Calculations on ruthenium cluster containing 5 atoms on alpha-cristobalite SiO2(101), single silanol density 4.9 per nm² (lowest-energy structure lying parallel to the surface) with r²SCAN+rVV10 (remark: may include a change of the surface itself; the program warned about an electronic state) yield a minimum Ru–Ru distance within the cluster of 2.21 Å, a distance to the nearest surface O atom of 2.32 Å, a q_B(cluster) of 0.07 e, a Hirshfeld-partitioned net spin moment on the supported cluster of 1.9 Bohr magnetons and an E_adh (vs. isolated cluster at its as-adsorbed geometry, positive if bound) of 1.63 eV.
With r²SCAN+rVV10, we obtain for a 6-atom ruthenium nucleus on the clean α-Al2O3(0001) surface (lowest-energy 3D or upright configuration) a minimum Ru–Ru distance within the cluster of 2.25 Å, a distance to the nearest surface O atom of 2.01 Å, a q_B(cluster) of -0.20 e, a Hirshfeld-partitioned net spin moment on the supported cluster of 5.7 Bohr magnetons and an E_adh (vs. isolated cluster at its as-adsorbed geometry, positive if bound) of 6.83 eV.